MnNiSeTe (space group P3m1) by r2SCAN meta-GGA (remark: doubtful) => density of states within about 0.2 eV of the Fermi level 0.170 states/eV per atom, mean Fermi velocity 3.078 10⁵ m/s, spin polarisation near the Fermi level 90.00 %, largest spin moment on one atom 4.110 μB